DFT results

infinite-layer CaCuO2 by HSE06 → calculated minimum direct band gap 3.08 eV, calculated density 4.79 g/cc
triclinic CuSc2O3(TeO3) [P-1] by r2SCAN+rVV10 → calculated minimum direct band gap 1.12 eV
tetragonal SrAg2F4 [P4/nmm] by HSE06 → calculated minimum direct band gap 2.60 eV, calculated band gap in the presence of spin-orbit coupling 2.40 eV
triclinic NiN2O2F4 [P-1] by HSE06 → calculated minimum direct band gap 2.28 eV